1. F on O's site in amorphous In-Ga-Zn oxide (In:Ga:Zn = 3:1:2), charge +1, as a fluoride ion, with F bonded to In at 2.17 Å, In at 2.32 Å, In at 2.34 Å: r2SCAN (remark: a learned potential made the glass) highest harmonic wavenumber of the defect's atoms, with the host held 372 cm-1, Bader charge of that F -0.80 e
2. a-InGaZnO (In:Ga:Zn = 1:3:2) with one O atom replaced by Cl, charge -1, as a chloride ion, with two electrons trapped near it, with Cl bonded to Ga at 2.27 Å, Zn at 2.62 Å, Zn at 2.65 Å: r2SCAN (remark: a learned potential made the glass) highest harmonic wavenumber of the defect's atoms, with the host held 279 cm-1, Bader charge of that Cl -0.66 e
3. F_O defect in a-In-Ga-O (In/Ga = 1/5), charge +1, as a fluoride ion, with F bonded to Ga at 1.87 Å, Ga at 1.94 Å: r2SCAN (remark: a learned potential made the glass) highest harmonic wavenumber of the defect's atoms, with the host held 519 cm-1, Bader charge of that F -0.79 e
4. a-InGaZnO (In:Ga:Zn = 3:1:1) with one O atom replaced by Cl, charge +1, as a chloride ion, with Cl bonded to Ga at 2.26 Å, Ga at 2.55 Å, In at 2.62 Å: r2SCAN (remark: a learned potential made the glass) highest harmonic wavenumber of the defect's atoms, with the host held 320 cm-1, Bader charge of that Cl -0.65 e
5. water molecule taken up intact or as two OH groups by an amorphous oxide of indium, gallium and zinc in the atomic ratio 1:1:2, charge 0, as two hydroxyls, with O bonded to Ga at 1.89 Å, Zn at 2.05 Å, and O bonded to Ga at 1.91 Å, In at 2.11 Å: r2SCAN (remark: a learned potential made the glass) highest harmonic wavenumber of the defect's atoms, with the host held 3488 cm-1, mean Bader charge of that O -1.31 e
6. a-InGaZnO (In:Ga:Zn = 4:1:1) with one O atom replaced by F, charge +1, as a fluoride ion, with F bonded to Ga at 2.14 Å, Zn at 2.30 Å, In at 2.37 Å, In at 2.46 Å: r2SCAN (remark: a learned potential made the glass) highest harmonic wavenumber of the defect's atoms, with the host held 300 cm-1, Bader charge of that F -0.82 e
7. F_i in a-In-Ga-Zn-O (In:Ga:Zn = 2:1:2), charge -1, as a fluoride ion, with F bonded to In at 2.14 Å, In at 2.19 Å: r2SCAN (remark: a learned potential made the glass) highest harmonic wavenumber of the defect's atoms, with the host held 370 cm-1, Bader charge of that F -0.80 e
8. F_O in a-InGaZnO$_4$ (cooling rate 270 K/ps), charge +1, as a fluoride ion, with F bonded to Zn at 2.07 Å, In at 2.22 Å, In at 2.27 Å: r2SCAN (remark: a learned potential made the glass) highest harmonic wavenumber of the defect's atoms, with the host held 339 cm-1, Bader charge of that F -0.79 e
9. F_O defect in a-Ga-Zn-O (Ga/Zn = 1/2), charge +1, as a fluoride ion, with F bonded to Zn at 2.14 Å, Zn at 2.16 Å, Zn at 2.17 Å, Zn at 2.24 Å: r2SCAN (remark: a learned potential made the glass) highest harmonic wavenumber of the defect's atoms, with the host held 293 cm-1, Bader charge of that F -0.81 e
10. a-InGaZnO (In:Ga:Zn = 2:1:3) with one O atom replaced by F, charge +1, as a fluoride ion, with F bonded to Zn at 2.09 Å, In at 2.29 Å, In at 2.31 Å: r2SCAN (remark: a learned potential made the glass) highest harmonic wavenumber of the defect's atoms, with the host held 293 cm-1, Bader charge of that F -0.80 e
11. interstitial F in amorphous In-Ga-Zn oxide (In:Ga:Zn = 10:1:1), charge -1, as a fluoride ion, with F bonded to In at 2.07 Å, In at 2.21 Å: r2SCAN (remark: a learned potential made the glass) highest harmonic wavenumber of the defect's atoms, with the host held 399 cm-1, Bader charge of that F -0.78 e
12. F on O's site in amorphous In-Ga-Zn oxide (In:Ga:Zn = 2:2:1), charge +1, as a fluoride ion, with F bonded to Zn at 2.02 Å, In at 2.17 Å, In at 2.47 Å, In at 2.56 Å: r2SCAN (remark: a learned potential made the glass) highest harmonic wavenumber of the defect's atoms, with the host held 401 cm-1, Bader charge of that F -0.80 e